Simulation summary

* a shorted capacitor of wurtzite AlN (0001) between Ti-ended TiN(111) electrodes, 8 cation planes thick, rock-salt TiN strained to fit the film, abrupt single-domain model, with 1 N added for each outermost cation at its top interface, at the bottom electrode: TASK on r2SCAN+rVV10 geometries (remark: the same calculation in r2SCAN+rVV10 missed its lab check; an electrode reconstructed; includes any change in the interface's bonding) Φ_n(P away from electrode) − Φ_n(P toward electrode) -0.61 eV
* orthorhombic (Pca2_1) Hf₀.₅Zr₀.₅O₂(001) ferroelectric capacitor with Ti-terminated TiN(111) electrodes at zero bias, 8 cation planes thick, ordered alloy, rock-salt TiN strained to fit the film, abrupt single-domain model, polarization counted from cubic fluorite, with 1/2 O removed for each outermost cation at its top interface, at the top electrode: PBEsol with a finer k-mesh on r2SCAN+rVV10 geometries (remark: the same calculation in r2SCAN+rVV10 missed its lab check; includes any change in the interface's bonding) Φ_n(P away from electrode) − Φ_n(P toward electrode) 0.59 eV
* short-circuited Fe/KNbO₃/Fe heterostructure (tetragonal P4mm film, all layers (001)-oriented), 17 cation layers, KO-terminated, bcc Fe strained to match the film, abrupt interfaces, single domain: r2SCAN+rVV10 (remark: this method missed its lab check; sensitive to the k-mesh; carriers spilled into the film in r2SCAN+rVV10, so barriers and fields reflect a pinned band edge, not the interface; includes any change in the interface's bonding) Φ_n(P away from electrode) − Φ_n(P toward electrode) 0.85 eV, effective screening length λ_eff 0.168 Å
* metal-ferroelectric-metal stack of (001)-oriented Pca2_1 ZrO₂ and Co-terminated CoSi₂(001) at zero bias, 8 cation layers thick, fluorite-type CoSi₂ strained to match the film, abrupt interfaces, single domain, polarization relative to cubic fluorite: r2SCAN+rVV10 (remark: this method missed its lab check; includes any change in the interface's bonding) Φ_n(P away from electrode) − Φ_n(P toward electrode) -1.52 eV, effective screening length λ_eff -0.091 Å
* a shorted capacitor of wurtzite Al0.75Y0.25N (0001) between C-ended TaC(111) electrodes, 8 cation planes thick, ordered alloy with zigzag chains of the rarer cation, rock-salt TaC strained to fit the film, abrupt single-domain model: r2SCAN+rVV10 (remark: this method missed its lab check; the electrode is strained by up to 6.2%; includes any change in the interface's bonding) Φ_n(P away from electrode) − Φ_n(P toward electrode) -0.93 eV, effective screening length λ_eff -0.034 Å
* a shorted capacitor of polar (Pca21) ZrO2 (001) between SrO-ended SrVO3(001) electrodes, 8 cation planes thick, cubic perovskite SrVO3 strained to fit the film, abrupt single-domain model, polarization counted from cubic fluorite: spin-polarized r2SCAN+rVV10 on geometries relaxed without spin (remark: the same calculation in r2SCAN+rVV10 missed its lab check; the electrode is strained by up to 6.3%; sensitive to spin; includes any change in the interface's bonding) Φ_n(P away from electrode) − Φ_n(P toward electrode) -0.65 eV
* shorted capacitor of polar (Pca21) Hf0.5Zr0.5O2 (001) on Ti-ended TiN(111) and under RuAl(110), 8 cation planes thick, ordered alloy, rock-salt TiN and CsCl-type RuAl strained to fit the film, abrupt single-domain model, polarization counted from cubic fluorite, at the bottom electrode: PBEsol with a finer k-mesh on r2SCAN+rVV10 geometries (remark: the same calculation in r2SCAN+rVV10 missed its lab check; includes any change in the interface's bonding) Φ_n(P away from electrode) − Φ_n(P toward electrode) 0.55 eV
* a shorted capacitor of polar (Pca21) HfO2 (111) between Ru(0001) electrodes, 6 cation planes thick, hcp Ru strained to fit the film, abrupt single-domain model, polarization counted from cubic fluorite, with 1 O removed for each outermost cation at its top interface, at the bottom electrode: PBEsol on r2SCAN+rVV10 geometries (remark: the same calculation in r2SCAN+rVV10 missed its lab check; includes any change in the interface's bonding) Φ_n(P away from electrode) − Φ_n(P toward electrode) -0.31 eV
* a shorted capacitor of polar (Pca21) Hf0.5Zr0.5O2 (001) between O-ended RuO2(100) electrodes, 8 cation planes thick, ordered alloy, rutile RuO2 strained to fit the film, abrupt single-domain model, polarization counted from cubic fluorite, with 1/2 O added for each outermost cation at its top interface, at the top electrode: PBEsol with a finer k-mesh on r2SCAN+rVV10 geometries (remark: the same calculation in r2SCAN+rVV10 missed its lab check; sensitive to spin; includes any change in the interface's bonding) Φ_n(P away from electrode) − Φ_n(P toward electrode) 0.01 eV
* polar Pca2_1 Hf₀.₅Zr₀.₅O₂(001) slab between the (110) faces of two tungsten electrodes shorted together, 8 cation planes thick, ordered alloy, bcc W strained to fit the film, abrupt single-domain model, polarization counted from cubic fluorite, with 1 O added for each outermost cation at its top interface, at the bottom electrode: RPBE on r2SCAN+rVV10 geometries (remark: the same calculation in r2SCAN+rVV10 missed its lab check; includes any change in the interface's bonding) Φ_n(P away from electrode) − Φ_n(P toward electrode) -0.53 eV
* short-circuited Ru(0001)/wurtzite AlN(0001)/Ru(0001) capacitor, 8 cation planes thick, hcp Ru strained to fit the film, abrupt single-domain model, with 1 N added for each outermost cation at its top interface, at the top electrode: TASK on r2SCAN+rVV10 geometries (remark: the same calculation in r2SCAN+rVV10 missed its lab check; includes any change in the interface's bonding) Φ_n(P away from electrode) − Φ_n(P toward electrode) 0.08 eV
* a shorted capacitor of polar (Pca21) HfO2 (001) between Mo(110) electrodes, 8 cation planes thick, bcc Mo strained to fit the film, abrupt single-domain model, polarization counted from cubic fluorite, with 1/2 O added for each outermost cation at its top interface, at the top electrode: r2SCAN+rVV10 (remark: this method missed its lab check; includes any change in the interface's bonding) Φ_n(P away from electrode) − Φ_n(P toward electrode) 0.11 eV, effective screening length λ_eff 0.008 Å
* wurtzite-phase Al₀.₆₇Sc₀.₃₃N(0001) layer between two molybdenum (110) contacts held at the same potential, 8 cation planes thick, ordered alloy with zigzag chains of the rarer cation, bcc Mo strained to fit the film, abrupt single-domain model, with Al in place of all the outermost cations at its top interface, at the top electrode: PBEsol with a finer k-mesh on r2SCAN+rVV10 geometries (remark: the same calculation in r2SCAN+rVV10 missed its lab check; includes any change in the interface's bonding) Φ_n(P away from electrode) − Φ_n(P toward electrode) -0.34 eV
* metal-ferroelectric-metal stack of (001)-oriented Pca2_1 Hf₀.₅Zr₀.₅O₂ and Si-terminated CoSi₂(001) at zero bias, 8 cation planes thick, ordered alloy, fluorite-type CoSi2 strained to fit the film, abrupt single-domain model, polarization counted from cubic fluorite, with 1 O added for each outermost cation at its top interface, at the bottom electrode: PBEsol with a finer k-mesh on r2SCAN+rVV10 geometries (remark: the same calculation in r2SCAN+rVV10 missed its lab check; the electrode is strained by up to 5.1%; an electrode reconstructed; includes any change in the interface's bonding) Φ_n(P away from electrode) − Φ_n(P toward electrode) -0.08 eV
* short-circuited RuAl(110)/Hf₀.₅Zr₀.₅O₂(001)/RuAl(110) capacitor with a ferroelectric Pca2_1 film, 8 cation planes thick, ordered alloy, CsCl-type RuAl strained to fit the film, abrupt single-domain model, polarization counted from cubic fluorite, with 1/2 H added for each outermost cation at its top interface, at the top electrode: TASK on r2SCAN+rVV10 geometries (remark: the same calculation in r2SCAN+rVV10 missed its lab check; includes any change in the interface's bonding) Φ_n(P away from electrode) − Φ_n(P toward electrode) -0.44 eV
* wurtzite-phase Al₀.₇₅Y₀.₂₅N(0001) layer between two molybdenum (110) contacts held at the same potential, 8 ML (cation planes), zigzag-chain ordering of the minority cation, bcc Mo coherently strained to the film, one domain: TASK on r2SCAN+rVV10 geometries (remark: the same calculation in r2SCAN+rVV10 missed its lab check; the electrode is strained by up to 5.1%; an interface reacted; includes any change in the interface's bonding) Φ_n(P away from electrode) − Φ_n(P toward electrode) -0.77 eV
* a shorted capacitor of polar (Pca21) Hf0.5Zr0.5O2 (001) between O-ended IrO2(100) electrodes, 8 cation planes thick, ordered alloy, rutile IrO2 strained to fit the film, abrupt single-domain model, polarization counted from cubic fluorite, with 1/2 O removed for each outermost cation at its top interface, at the top electrode: PBEsol with a finer k-mesh on r2SCAN+rVV10 geometries (remark: the same calculation in r2SCAN+rVV10 missed its lab check; an electrode reconstructed; includes any change in the interface's bonding) Φ_n(P away from electrode) − Φ_n(P toward electrode) 0.59 eV
* slab of Pca2_1 Hf₀.₅Zr₀.₅O₂(111) in contact on both sides with the (111) surface of short-circuited rhodium electrodes, 6 cation planes thick, ordered alloy, fcc Rh strained to fit the film, abrupt single-domain model, polarization counted from cubic fluorite, with 1/2 O removed and 1/2 N added for each outermost cation at its top interface, at the bottom electrode: PBEsol with a finer k-mesh on r2SCAN+rVV10 geometries (remark: the same calculation in r2SCAN+rVV10 missed its lab check; includes any change in the interface's bonding) Φ_n(P away from electrode) − Φ_n(P toward electrode) -0.16 eV
* a shorted capacitor of polar (Pca21) Hf0.5Zr0.5O2 (001) between Mo(110) electrodes, 8 cation planes thick, ordered alloy, bcc Mo strained to fit the film, abrupt single-domain model, polarization counted from cubic fluorite, with 1/2 O removed and 1/2 F added for each outermost cation at its top interface, at the bottom electrode: PBEsol with a finer k-mesh on r2SCAN+rVV10 geometries (remark: the same calculation in r2SCAN+rVV10 missed its lab check; includes any change in the interface's bonding) Φ_n(P away from electrode) − Φ_n(P toward electrode) 0.04 eV
* orthorhombic (Pca2_1) Hf₀.₅Zr₀.₅O₂(001) ferroelectric capacitor with Ta-terminated TaN(111) electrodes at zero bias, 8 cation planes thick, ordered alloy, rock-salt TaN strained to fit the film, abrupt single-domain model, polarization counted from cubic fluorite, with 1/2 N added for each outermost cation at its top interface, at the bottom electrode: LDA on r2SCAN+rVV10 geometries (remark: the same calculation in r2SCAN+rVV10 missed its lab check; an electrode reconstructed; includes any change in the interface's bonding) Φ_n(P away from electrode) − Φ_n(P toward electrode) -0.68 eV
* orthorhombic (Pca2_1) HfO₂(001) ferroelectric capacitor with Hf-terminated HfN(111) electrodes at zero bias, t_FE = 8 cation layers, B1-HfN strained to the FE lattice, abrupt monodomain model, P vs. cubic fluorite: LDA on r2SCAN+rVV10 geometries (remark: the same calculation in r2SCAN+rVV10 missed its lab check; the electrode is strained by up to 5.8%; includes any change in the interface's bonding) Φ_n(P away from electrode) − Φ_n(P toward electrode) -0.71 eV
* a shorted capacitor of polar (Pca21) HfO2 (111) between Ag(111) electrodes, 6 cation planes thick, fcc Ag strained to fit the film, abrupt single-domain model, polarization counted from cubic fluorite: r2SCAN+rVV10 (remark: this method missed its lab check; the electrode is strained by up to 7.0%; an electrode reconstructed; includes any change in the interface's bonding) Φ_n(P away from electrode) − Φ_n(P toward electrode) 0.58 eV, effective screening length λ_eff 0.105 Å